Relaxed structures from a DFT study of a Si vacancy near the interface of Al2O3 on Si(001)

They can include metastable forms and reference structures, such as a clean host or a free molecule. Learned potentials proposed many of the starting structures, and made any amorphous part.

A periodic cell (Al108H8O186Si207, charge -4), relaxed in HSE06:
509
Lattice="10.8885 10.8885 0 -10.8885 10.8885 0 0.0498 0.3116 31.9149" pbc="T T T"
O 1.456 4.227 0.108
O 3.998 7.079 0.05
O -6.843 7.025 0.183
Si 6.041 10.384 0.5
Si -4.882 10.462 0.515
Si -2.493 2.558 0.566
Si 0.257 5.296 0.563
Si -5.747 5.884 0.599
Si 5.184 6.028 0.553
Si -2.458 13.542 0.572
Si 2.581 14.119 0.619
Si 0.159 16.165 0.58
Si 3.066 8.254 0.702
Si 7.691 8.67 0.699
Si -3.156 8.793 0.668
Si -0.185 11.352 0.673
Si -0.161 0.448 0.753
Si 2.591 3.204 0.782
Si -7.89 8.131 0.79
Si 1.409 6.97 1.818
Si 6.89 12.194 1.838
Si -4.005 12.288 1.837
Si -1.314 4.164 1.893
Si -4.069 6.991 1.867
Si 9.503 9.645 1.877
Si -1.388 9.727 1.898
Si 1.412 12.511 1.935
Si -3.904 17.649 1.918
Si 1.343 17.785 1.903
Si 1.444 1.57 2.036
Si 4.185 4.378 1.979
Si 4.359 9.639 2.006
Si -6.619 9.676 1.966
Si -1.47 15.226 1.956
Si 4.088 15.219 2.01
Si 5.526 13.7 3.144
Si -2.672 5.598 3.179
Si 0.051 8.33 3.168
Si 2.867 11.059 3.155
Si -5.258 13.835 3.217
Si -0.038 13.835 3.236
Si 2.755 5.668 3.309
Si 5.634 8.175 3.286
Si -8.033 11.042 3.279
Si 8.228 10.99 3.346
Si -2.676 11.072 3.344
Si -0.062 19.11 3.268
Si 0.01 2.874 3.367
Si -5.366 8.288 3.365
Si 2.696 16.51 3.368
Si -3.706 15.384 4.279
Si -1.578 17.586 4.375
Si -4.035 4.216 4.536
Si -9.495 9.64 4.521
Si 1.446 9.708 4.517
Si 1.416 4.268 4.644
Si -1.31 6.971 4.56
Si 4.16 12.405 4.583
Si -6.67 12.468 4.557
Si -1.321 1.485 4.687
Si -6.784 6.966 4.679
Si 4.18 6.954 4.66
Si 6.91 9.571 4.683
Si -4.007 9.67 4.684
Si -1.317 12.464 4.658
Si 1.331 15.128 4.667
Si -5.27 16.393 5.839
Si -5.388 5.567 5.945
Si 2.789 8.344 5.933
Si 0.077 11.049 5.915
Si 5.52 11.015 5.946
Si 2.767 13.758 5.943
Si -2.746 13.875 5.89
Si -0.047 16.569 5.913
Si -2.557 19.099 5.944
Si -2.692 2.888 5.972
Si 2.814 2.881 5.95
Si 0.046 5.628 5.969
Si -8.153 8.344 5.981
Si -2.639 8.301 5.991
Si -10.799 11 5.96
Si -5.385 11.079 5.982
Si 1.438 1.505 7.3
Si -1.314 4.251 7.321
Si 4.199 4.261 7.259
Si -4.026 6.931 7.319
Si 1.432 6.99 7.314
Si -6.763 9.697 7.316
Si -1.263 9.691 7.305
Si 4.136 9.683 7.321
Si -3.99 12.445 7.307
Si 1.422 12.387 7.317
Si 6.853 12.394 7.33
Si -1.322 15.137 7.29
Si 4.133 15.111 7.305
Si -4.017 17.81 7.275
Si 1.386 17.832 7.309
Si -1.288 20.537 7.305
Si 2.818 5.593 8.636
Si 5.516 8.294 8.648
Si 0.057 2.865 8.662
Si -2.663 5.597 8.698
Si -5.393 8.317 8.667
Si 0.073 8.34 8.681
Si -8.116 11.038 8.693
Si -2.641 11.05 8.66
Si 2.773 11.028 8.687
Si 8.259 11.032 8.665
Si -5.388 13.782 8.659
Si 0.037 13.767 8.654
Si 5.487 13.769 8.675
Si -2.665 16.483 8.674
Si 2.786 16.489 8.661
Si 0.067 19.216 8.685
Si -4.027 4.229 10.043
Si 1.432 4.243 9.993
Si -6.734 6.94 10.043
Si 4.158 6.947 10.036
Si -1.299 6.991 10.028
Si -3.996 9.672 10.011
Si 6.884 9.665 10.007
Si -6.742 12.412 10.006
Si 4.133 12.4 10.02
Si -4.022 15.125 10.034
Si 1.418 15.118 10.005
Si -1.31 17.869 10.022
Si -1.302 1.512 10.061
Si -9.48 9.676 10.066
Si 1.413 9.68 10.074
Si -1.297 12.4 10.06
Si 0.069 5.616 11.343
Si -5.347 11.07 11.339
Si 5.543 11.063 11.341
Si 0.061 16.505 11.344
Si -2.691 2.865 11.42
Si -5.335 5.614 11.424
Si -8.108 8.298 11.397
Si -2.661 8.322 11.421
Si 2.783 8.294 11.399
Si 8.23 8.322 11.417
Si -8.124 13.744 11.362
Si 2.758 13.742 11.372
Si -2.697 13.753 11.412
Si -5.336 16.501 11.417
Si 0.047 0.144 11.452
Si 0.045 11.034 11.456
Si -6.684 9.689 12.649
Si -1.327 4.298 12.686
Si 4.202 9.69 12.654
Si -6.712 15.073 12.675
Si 4.178 15.07 12.678
Si -1.332 15.182 12.681
Si 1.421 1.524 12.788
Si 1.4 6.935 12.762
Si -3.964 6.961 12.838
Si -1.352 9.686 12.832
Si 9.537 9.687 12.829
Si -4.042 12.378 12.812
Si 1.418 12.411 12.799
Si 6.846 12.377 12.813
Si 1.398 17.824 12.757
Si -3.971 17.856 12.832
Si -0.032 2.944 14.043
Si 2.838 5.52 13.999
Si -8.012 10.994 14.039
Si 2.878 10.995 14.048
Si -0.042 13.834 14.044
Si 2.837 16.412 13.993
Si 0.004 8.276 14.147
Si -5.347 8.419 14.086
Si 5.542 8.424 14.09
Si 0.008 19.168 14.144
Si -2.589 5.571 14.214
Si -5.423 13.757 14.151
Si 5.469 13.757 14.155
Si -2.593 16.462 14.206
Si -2.728 11.041 14.258
Si 8.166 11.044 14.258
Si -6.718 6.964 15.252
Si 4.17 6.969 15.253
Si -9.423 9.667 15.343
Si 1.459 9.666 15.342
Si 1.45 15.084 15.344
Si 1.455 4.189 15.354
Si -1.376 1.658 15.51
Si -6.778 12.368 15.542
Si 4.114 12.374 15.55
Si -1.384 12.546 15.511
Si -4.034 15.086 15.514
Si 6.861 15.081 15.521
Si -1.274 6.945 15.671
Si -4.108 9.687 15.698
Si 6.783 9.694 15.701
Si -1.275 17.837 15.663
Si -10.405 11.487 16.385
Si 0.484 11.494 16.376
Si -5.172 5.897 16.632
Si 5.721 5.907 16.631
Si 2.684 8.13 16.605
Si -8.722 13.171 16.56
Si 2.162 13.183 16.551
Si 2.691 19.018 16.607
Si 0.529 16.697 16.744
Si 0.529 5.801 16.752
Si -2.905 8.104 17.014
Si -2.933 13.611 17.039
Si 7.975 13.616 17.047
Si -2.896 19.002 17.014
O 1.582 7.012 17.142
Si -5.293 11.318 17.08
Si 5.611 11.333 17.086
O 1.583 17.905 17.138
O -4.025 6.914 17.27
O -4.019 17.809 17.274
O -3.928 12.271 17.506
O 6.982 12.276 17.516
H 4.954 5.35 17.763
O -7.301 8.702 17.809
O 3.576 8.717 17.802
H -10.709 11.195 17.817
H 0.182 11.209 17.811
H 4.95 16.225 17.762
O 2.18 2.346 18.228
O 0.442 5.044 18.208
O 2.149 13.255 18.217
O 0.44 15.941 18.198
O -2.376 8.747 18.393
O 8.529 8.758 18.389
O -2.584 3.345 18.48
O -2.616 14.224 18.476
O -5.696 11.26 18.723
O 5.201 11.281 18.724
Al 1.06 3.617 19.247
Al 1.03 14.515 19.248
O -9.404 10.025 19.307
O 1.465 10.031 19.299
Al -9.28 11.734 19.291
Al 1.59 11.741 19.27
Al -3.881 11.766 19.403
Al 7.024 11.778 19.418
Al -7.165 8.249 19.465
Al 3.715 8.262 19.455
O 2.494 4.656 19.61
O -5.465 7.594 19.632
O 5.411 7.598 19.613
O -2.125 11.48 19.598
O 8.779 11.492 19.629
O 2.46 15.546 19.644
O 0.34 2.042 19.684
O 0.324 12.933 19.689
Al 1.147 6.033 19.761
O -5.494 15.573 19.838
O 5.356 15.597 19.849
Al 1.136 16.93 19.763
O -2.988 5.597 19.891
Al -2.267 9.619 19.933
Al 8.642 9.619 19.94
O -2.986 16.485 19.869
O 2.229 7.468 19.997
Al -4.647 17.027 20.046
O 2.233 18.353 20.009
Al -4.653 6.131 20.087
O -0.215 7.184 20.111
O -0.21 18.091 20.114
Al -3.223 3.76 20.161
Al -3.266 14.646 20.15
O 6.904 10.148 20.297
O -3.998 10.15 20.313
O -4.325 13.169 20.319
O 6.587 13.196 20.319
Al 0.831 8.77 20.358
Al -6.448 11.088 20.415
Al 4.433 11.109 20.402
Al 0.85 19.665 20.382
O -7.997 11.928 20.518
O 2.886 11.952 20.482
Al -1.046 1.582 20.649
Al 3.891 4.402 20.597
O 0.271 4.657 20.578
Al -1.082 12.472 20.626
Al 3.867 15.315 20.622
O 0.211 15.566 20.555
Al -1.783 6.619 20.736
O -6.61 9.394 20.696
O 4.28 9.412 20.676
Al -1.775 17.494 20.719
O -0.749 9.602 20.808
O -0.727 20.504 20.82
Al -4.874 8.702 20.986
Al 6.018 8.709 20.964
O -2.836 8.09 21.104
O -2.814 18.978 21.092
O -1.805 3.117 21.178
O -1.846 13.992 21.16
O -6.765 13.896 21.645
O 4.115 13.908 21.652
O -4.795 6.602 21.825
O 6.101 6.597 21.786
O -5.665 11.601 21.93
O 5.241 11.62 21.899
O 3.401 5.47 22.021
O -0.323 11.794 22.043
Al 2.765 12.8 22.042
O 3.396 16.38 22.05
O -0.247 0.914 22.05
O 1.338 9.176 22.11
Al -8.084 12.76 22.089
Al -5.045 13.369 22.078
Al 5.845 13.396 22.086
O -3.969 14.925 22.064
O 6.94 14.941 22.07
O 1.36 20.084 22.144
Al -0.447 4.404 22.154
Al -0.434 15.309 22.16
O -1.812 16.546 22.239
O -1.795 5.671 22.256
O 1.528 3.092 22.393
O 1.498 14.029 22.355
Al -0.285 10.008 22.521
Al -0.279 20.91 22.539
O 6.212 9.133 22.728
Al 4.651 6.451 22.75
O -4.681 9.125 22.755
Al 4.643 17.349 22.797
Al -2.716 8.425 22.92
Al 8.202 8.435 22.906
Al -4.232 10.917 22.927
Al 6.668 10.925 22.888
O -3.534 12.545 22.919
O 7.364 12.553 22.906
Al -2.564 3.111 22.996
Al 2.173 4.615 22.997
Al -2.57 13.998 22.972
Al 2.174 15.517 23.028
Al -3.685 5.556 23.146
O 0.719 5.574 23.063
Al -3.666 16.443 23.101
O 0.721 16.487 23.067
O 3.963 7.952 23.216
O -0.922 8.269 23.188
O -2.547 10.203 23.249
O 8.379 10.227 23.166
O -0.9 19.169 23.203
O -6.92 7.966 23.282
O 2.099 11.763 23.274
Al 2.395 8.724 23.394
Al -8.475 8.775 23.45
O -8.714 11.759 23.382
O -0.829 14.036 23.436
Al 0.432 1.769 23.549
O -0.817 3.137 23.455
Al 0.395 12.659 23.511
O -3.261 18.012 23.946
Al -0.016 6.949 23.952
O -3.259 7.133 23.997
O -5.607 13.601 23.974
O 5.327 13.65 23.986
O -5.405 16.439 23.976
O 5.479 16.441 24.016
Al 0.02 17.866 23.98
Al 4.942 9.187 24.243
O -0.163 10.789 24.237
O -2.931 4.331 24.337
Al -5.927 9.167 24.319
O -2.932 15.225 24.324
O -0.172 21.718 24.263
O 3.001 14.96 24.447
O 2.995 4.114 24.451
O -5.16 10.814 24.518
O 5.72 10.825 24.467
O 1.44 7.805 24.566
O 1.465 18.725 24.609
O 3.165 9.743 24.66
Al -6.132 15.082 24.71
O -7.687 9.756 24.75
Al -1.776 10.478 24.845
Al 9.077 10.53 24.809
Al 4.745 15.095 24.782
Al 2.118 11.303 25.044
Al -5.798 12.306 25.118
Al 5.073 12.314 25.071
Al -8.743 11.312 25.174
O 1.062 2.047 25.325
O 1.013 12.909 25.277
O -0.645 6.096 25.363
O -0.644 17.017 25.363
Al -2.025 5.014 25.65
Al 7.316 7.672 25.624
O 5.624 8.264 25.602
O 8.375 9.097 25.559
O 3.428 12.397 25.553
Al -2.031 15.96 25.618
Al -3.521 7.662 25.703
O -5.23 8.247 25.68
O -2.38 9.049 25.687
O -7.423 12.453 25.731
Al 2.341 3.142 25.883
Al 2.295 13.996 25.88
O 8.405 11.558 26.082
Al 1.954 8.426 26.196
O -2.347 11.506 26.172
Al 1.977 19.286 26.264
O 1.419 10.202 26.428
O -3.164 6.073 26.487
O -9.415 10.173 26.548
O -6.349 15.28 26.476
O 4.498 15.31 26.547
O 1.805 15.777 26.488
O -3.18 17.005 26.451
O 1.866 4.905 26.579
O -4.964 12.946 26.553
O 5.81 12.947 26.567
O -1.001 4.157 26.841
O 3.43 7.451 26.758
Al 0.283 5.72 26.913
O -1.026 15.154 26.875
Al 0.298 16.564 26.944
O 3.408 18.261 26.887
Al 3.414 5.721 27.07
O 0.746 7.505 27.147
Al 8.084 9.813 27.23
Al -3.501 12.283 27.208
Al 7.296 12.312 27.171
Al 3.264 16.494 27.198
O 0.714 18.364 27.153
Al 5.148 8.146 27.403
Al -2.674 9.752 27.358
Al -5.758 8.073 27.466
O 7.175 8.31 27.578
O 2.846 13.68 27.595
O -3.636 8.272 27.655
Al -6.089 13.82 27.677
Al 4.691 13.779 27.721
O -8.061 13.85 27.739
O -1.105 20.642 27.661
Al 0.417 10.867 27.767
O -0.963 9.729 27.923
Al -1.178 2.892 28.042
Al 0.473 21.558 28.007
Al -1.198 13.907 28.063
Al -3.278 6.587 28.219
O -3.816 10.895 28.218
O 6.976 10.916 28.16
O 7.979 13.526 28.193
O -2.914 13.563 28.218
Al -3.327 17.521 28.175
O 5.632 6.587 28.266
Al -0.408 19.117 28.274
O -5.224 6.565 28.369
O -6.178 9.452 28.374
O 4.653 9.46 28.359
O -0.312 12.407 28.366
O -0.258 1.415 28.469
Al -0.26 8.142 28.467
O -1.477 6.921 28.596
O -1.558 17.907 28.638
O 0.511 5.276 28.674
O 3.324 5.343 28.848
O -6.34 12.329 28.786
O 0.524 16.265 28.781
Al 1.917 4.268 28.851
O 1.813 11.015 28.916
O 4.433 12.283 28.868
Al 2.69 12.533 28.911
O -8.861 11.098 29.009
Al -8.059 12.582 29.008
O -5.272 14.749 28.96
O 5.622 14.683 28.974
O 3.266 16.13 29.017
Al -5.412 10.777 29.132
Al 5.414 10.777 29.144
O -2.903 5.21 29.31
O -2.922 16.139 29.269
O 0.541 20.111 29.299
Al 4.994 5.469 29.461
Al 5.004 16.277 29.489
Al -1.063 5.409 29.642
Al 7.3 14.519 29.551
Al -3.612 14.57 29.572
O -0.93 3.514 29.686
O -0.919 14.471 29.715
Al -1.119 16.396 29.653
O 0.634 8.656 29.783
Al 1.748 15.441 29.753
O 1.687 2.801 29.877
O 1.631 13.622 29.888
Al 0.034 2.102 30.237
Al -0.044 12.955 30.198
Al 1.459 9.989 30.357
Al -9.356 10.095 30.373
O 5.745 10.875 30.841
O -5.196 10.909 30.85
O 0.427 11.32 31.033
O -5.32 16.503 31.044
O -10.336 11.395 31.125
O 5.555 16.408 31.096
O -0.552 6.002 31.181
H -2.692 8.71 31.201
H 8.204 8.722 31.208
O 7.586 14.036 31.158
O -3.309 14.083 31.164
O -0.523 17.011 31.158
O -8.407 9.279 31.454
O 2.637 9.627 31.501
H 3.495 13.796 31.5
H -7.502 13.714 31.597
O 1.659 15.572 31.613
O -1.105 12.851 31.831
O -1.059 1.98 31.9
